First-principles data

LaPtGeSi [P2_1/m], Al_Ge center, substituted fraction x = 1/8 by PET-OMAD-S (machine-learned potential) -> substitution energy 0.25 eV
CaRh3Sn2 [P6mm], Ta_Ca center, substituted fraction x = 1/6 by MS-PBEl (remark: doubtful: it includes the strain energy of another functional's geometry) -> substitution energy 1.90 eV
Ta2Nb2RuCo7 [C2/m], Au_Co center (site 3 of 4), substituted fraction x = 1/21 by HSE06 (remark: doubtful: it includes the strain energy of another functional's geometry) -> substitution energy 0.21 eV
L12 NbRu3, Cd_Nb center, substituted fraction x = 1/8 by r2SCAN (remark: doubtful) -> substitution energy 2.95 eV
CaLa2CSn [P2/m], In substituting for Sn, 1 in 6 by PBEsol -> substitution energy 1.09 eV
Bi2Te3-type In2Te3, Cu_In center, substituted fraction x = 1/14 by r²SCAN+D3(BJ) -> substitution energy 1.68 eV
NbTi3O8 [Cm], N_O center (site 3 of 8), substituted fraction x = 1/24 by HSE06 (remark: doubtful: it includes the strain energy of another functional's geometry) -> substitution energy 2.32 eV
Ga4Al4PAs7 [R3], Ge_Al center (site 2 of 2), substituted fraction x = 1/8 by LDA (remark: doubtful: it includes the strain energy of another functional's geometry) -> substitution energy 1.26 eV
YMnCrSi2 [I-4m2], Lu_Y center, substituted fraction x = 1/5 by r2SCAN (remark: doubtful: it includes the strain energy of another functional's geometry) -> substitution energy 0.31 eV
HfZr2S6 [R-3], Sn_Hf center, substituted fraction x = 1/4 by rVV10 -> substitution energy 4.18 eV
Cd7Se6Te [R3m], Cu_Cd center (site 5 of 7), substituted fraction x = 1/21 by BEEF-vdW (remark: doubtful: it includes the strain energy of another functional's geometry) -> substitution energy 1.53 eV
RbFeS2O8 [P-3], N substituting for O (4-fold site), 1 in 24 by HSE06 (remark: not the ground state; doubtful: it includes the strain energy of another functional's geometry) -> substitution energy 5.39 eV
stannite-type Cu2ZnGeSe4, Sn_Se center, substituted fraction x = 1/16 by N12 (remark: doubtful: it includes the strain energy of another functional's geometry) -> substitution energy 1.97 eV
NbIrCu4 [F-43m], Pd_Cu center, substituted fraction x = 1/16 by r2SCAN -> substitution energy 0.30 eV
CaMgGa2 [Fm-3m], Zn_Mg center, substituted fraction x = 1/8 by SOGGA -> substitution energy 0.51 eV
Nb3Al2C [P4132], As substituting for Al, 1 in 8 by SOGGA (remark: doubtful) -> substitution energy 0.48 eV
PtAg3 [I4/mmm], Au substituting for Ag (site 1 of 2), 1 in 24 by TM (remark: doubtful: it includes the strain energy of another functional's geometry) -> substitution energy -0.10 eV
CuAlSTe [Cc], Se_Te center, substituted fraction x = 1/10 by r2SCAN -> substitution energy -0.69 eV
Bi2SSeI2, Te_I center (site 2 of 2) in a sheet, substituted fraction x = 1/12 by r²SCAN+D3(BJ) (remark: doubtful: it includes the strain energy of another functional's geometry) -> substitution energy 1.95 eV
YScPt [P31m], Hf_Y center, substituted fraction x = 1/9 by PBEsol -> substitution energy 0.56 eV
Rh2InSi [P4/mmm], Ag_In center, substituted fraction x = 1/8 by r2SCAN -> substitution energy -0.22 eV
V3B2 [P4/mbm], Pb_V center (6-fold site), substituted fraction x = 1/18 by HSE06 -> substitution energy 7.34 eV
Pd3B [Pnma], Ag_Pd center (13-fold site), substituted fraction x = 1/24 by rev-vdW-DF2 (remark: doubtful: it includes the strain energy of another functional's geometry) -> substitution energy 0.68 eV
Ti2V3C4 [C2/m], W_V center (5-fold site), substituted fraction x = 1/9 by MACE-MPA-0 (machine-learned potential) -> substitution energy 0.71 eV
LaBiAl2O6 [Imm2], Ti_Bi center, substituted fraction x = 1/4 by r2SCAN -> substitution energy -3.27 eV
body-centered cubic Ta, Hf_Ta center, substituted fraction x = 1/32 by r²SCAN+rVV10 (remark: doubtful: it includes the strain energy of another functional's geometry) -> substitution energy 0.41 eV
MgCd2SSe2 [Imm2], Bi substituting for Se, 1 in 10 by MS-PBEl (remark: doubtful: it includes the strain energy of another functional's geometry) -> substitution energy 2.99 eV
Al7PAs6 [Cm], Si substituting for As (site 6 of 6), 1 in 18 by SevenNet-l3i5+D3(BJ) (machine-learned potential) -> substitution energy 1.75 eV
La2RhIn8 [Cmmm], Sn_In center (site 1 of 3), substituted fraction x = 1/24 by PET-OMAD-S (machine-learned potential) -> substitution energy -0.29 eV
KCdCO3F [P-6c2], Cl_O center, substituted fraction x = 1/18 by r²SCAN+rVV10 -> substitution energy 4.46 eV
Sc4AgCu [P4/mmm], Cd_Cu center, substituted fraction x = 1/4 by GAM (remark: doubtful: it includes the strain energy of another functional's geometry) -> substitution energy 0.22 eV
Cr [Pm-3n], Si_Cr center (14-fold site), substituted fraction x = 1/32 by PET-OMAD-S (machine-learned potential) -> substitution energy -0.96 eV